DFT results

| Crystal | Case | Theory | Remark | Doping-induced shift of the lowest sublevel of the split valence band edge [eV] | Share of the valence-band-edge spectral weight in the lowest split level [%] | Ev(doped) − Ev(undoped) for the second-lowest sublevel of the split edge [eV] | Spectral weight carried by the second-lowest component of the split valence band maximum [%] |
|---|---|---|---|---|---|---|---|
| SnO2 (P42/mnm) with I on 3.12% of the O sites (1.7×10²¹ cm⁻³) | periodic array of neutral dopants, at the undoped r2SCAN lattice, site symmetry m, no spin-orbit coupling | TASK on r²SCAN geometries | not checked against measurements; the host is distorted throughout the cell; another form is close in energy, and other methods may prefer it | -0.220 | 66 | 0.370 | 13 |
| 2H-MoSe2 (space group P63/mmc) with Ti replacing 4.17% of the Mo atoms (6.7×10²⁰ cm⁻³) | bulk layered crystal, periodic array of neutral dopants, at the undoped r2SCAN+rVV10 lattice, no spin-orbit coupling | TASK on r²SCAN+rVV10 geometries | not checked against measurements; its carriers are neither clearly free nor bound; the valence band edge is ill-defined | -0.515 | 13 | 0.145 | 85 |